DFT results

Q: What does r2SCAN give for GaAl4P4N (space group P1)?
A: The ΔEf is -0.7 eV atom⁻¹.

Task: estimate the PBEsol result for MgMnNi4Au2N2 (space group I4/mmm, no. 139) (under biaxial strain of -3% in the (100) plane, other dimensions fixed) (remark: not the ground state).
Answer: minimum optical phonon frequency ω_min at the Γ point (imaginary modes negative) 54.22 cm-1

Task: estimate the MS2 result for Ge2Si (space group P-3m1, no. 164) ((0001)-plane biaxial strain: -0.75%).
Answer: strain-induced change in total energy 1.685 meV/atom and mean in-plane stress (negative in compression) -1.566 GPa

Q: What does Stillinger-Weber (force field) give for wurtzite ZnSe (space group P63mc) (+3% uniaxial strain along [1-100])?
A: The strain-induced change in total energy is 4.932 meV/atom and the longitudinal stress in uniaxial tension (+) or compression (−) is 2.463 GPa.

Task: estimate the MACE-MPA-0 (machine-learned potential) result for LaSe2 (space group Pma2).
Answer: volume 26 Å^3/atom

Task: estimate the HSEsol result for Sr2ScRuO6 (space group Fm-3m) (on the lattice of Ba2ScRuO6).
Answer: minimum optical phonon frequency ω_min at the Γ point (imaginary modes negative) -111.7 cm-1

Task: estimate the r2SCAN+D3(BJ) result for Cu2InAlOSe3 (space group P1) (remark: doubtful: it includes the strain energy of another functional's geometry).
Answer: ΔEf -0.8 eV atom⁻¹

Task: estimate the PBEsol result for BeZn2PbTe4 (space group P-42m, no. 111) (remark: without LO-TO splitting).
Answer: highest optical phonon frequency at Γ 378 cm-1

Task: estimate the HSEsol result for Ag4I3Cl (space group Pm-3m, no. 221) (remark: doubtful: it includes the strain energy of another functional's geometry).
Answer: energy relative to the composition-weighted average of AgCl and AgI in their Fm-3m forms 18.90 meV/atom

Task: estimate the PBEsol result for BeNaAgSiSe4 (space group I-4, no. 82) (under uniaxial strain of -1.6% in the [110] direction).
Answer: volume 22 Å^3/atom

Q: What does r2SCAN give for ScMo2B4 (space group Immm, no. 71)?
A: The electron-phonon resistivity at 300 K is 19 μΩ·cm.

Q: What does BEEF-vdW give for Ca2PtP (space group Amm2, no. 38)?
A: The volume is 24 Å^3/atom.

Task: estimate the PBEsol+DMFT result for Zr2VIn (space group P4/mmm, no. 123).
Answer: max. long-lived d moment (PM state) 1.052 Bohr magnetons, maximum equal-time d-shell moment 2.092 Bohr magnetons and effective mass enhancement 1.683

Q: What does HSE06 give for NbFeNiGa (space group I-4m2, no. 119)?
A: The total magnetic moment per atom is 0.5 μ_B/atom.

Q: What does r2SCAN give for Sr2Cd4AlInSi2 (space group C2) (at 0.5 GPa)?
A: The calculated bandgap is 0.0 eV.

Q: What does PBEsol give for LaLuCu2O4 (space group P-3m1, no. 164) (remark: doubtful)?
A: The hole effective mass mh* harmonically averaged over directions is 2.461 mₑ.

Q: What does PBEsol give for In3AlN3As (space group Cm) (remark: doubtful: the gap is so narrow that the bands may be crossed or inverted)?
A: The calculated bandgap is 0.1 eV.

Task: estimate the MS1 result for W2TiCr3 (space group Amm2, no. 38).
Answer: ΔEf 0.1 eV atom⁻¹

Task: estimate the PBEsol result for MoCuNi2 (space group I-4m2, no. 119) (remark: without LO-TO splitting).
Answer: highest optical phonon frequency at Γ 275 cm-1

Task: estimate the LDA result for Ba2CuAu (space group P6_3/mmc, no. 194).
Answer: volume 34 Å^3/atom

Task: estimate the r2SCAN result for SrZnO2 (space group P4/mmm, no. 123).
Answer: electronic density of states near the Fermi level (within about 0.2 eV) 0.057 states/eV per atom

Q: What does PET-OMat-S (machine-learned potential) give for In4AuSb5 (space group R3m, no. 160)?
A: The volume is 35 Å^3/atom.

Q: What does MS-PBEl give for B2 PdAl (space group Pm-3m)?
A: The electronic density of states near the Fermi level (within about 0.4 eV) is 0.308 states/eV per atom.

Task: estimate the SevenNet-l3i5 (machine-learned potential) result for RbOsF6 (space group R-3m, no. 166) (remark: without LO-TO splitting).
Answer: highest optical phonon frequency at Γ 643 cm-1